Simulation summary

LDA run on w-BN (10-10) surface (P63mc), film 8.8 angstroms in thickness finished: electron affinity = 2.99 eV; vs expt.: BN (cubic, F-43m): electron affinity = -0.3 eV